DFT results

Ag2CaO4 (I41/a)
functional: PBE
atomic volume: 13.2 Å3/atom

rhombohedral lanthanum lutetium oxide (R3c, no. 161)
functional: a fit to the RPA's screening (on r²SCAN's bands)
range-separation parameter μ: 1.42 Å⁻¹

Tl2CuFeCl6 (P21/c)
functional: r²SCAN+U+rVV10
max. atomic moment: 3.45 μ_B
saturation magnetic polarisation Js: 0.15 T
lowest energy among non-FM spin configurations, referenced to FM: 26 meV per magnetic atom

LaRh5 (P6/mmm)
functional: r2SCAN
magnetic moment: 0.00 μB/atom